Calculated properties

- cubic Y₂NiRu intermetallic [Fm-3m]: r2SCAN meta-GGA magnetization M 0.09 μ_B/atom
- cubic lanthanum tin sulfide La₃SnS [Pm-3m], (100) face: r2SCAN+rVV10 surface energy 0.62 J/m^2
- 400 °C-grown GaSb + 46% GaAs alloy (anion share 0.7, Be dopant at 10^19.62 atoms/cm³): r2SCAN log10 of the solubility limit in cm⁻³ 20.16, solute supersaturation Δμ -0.199 eV
- B(C(C(F)(F)F)C(F)(F)F)(N(C)CC(F)(F)F)2, 450 °C: B3LYP-D3(BJ) saddle energies with OrbMol vibrations in transition-state theory log10 selectivity towards oxide 2.99